Computed values

| crystal | symmetry | method | remark | bulk modulus divided by modulus of rigidity | longitudinal sound velocity [km/s] | transverse acoustic velocity [km/s] | average elastic wave velocity v$_m$ [km/s] | Debye temperature [K] | lower limit of lattice thermal conductivity [W/mK] |
|---|---|---|---|---|---|---|---|---|---|
| Y$_5$ScAl$_6$ | Immm | r2SCAN | metallic, and in good metals electrons carry most of the heat | 1.84 | 5.43 | 3.05 | 3.39 | 357 | 0.80 |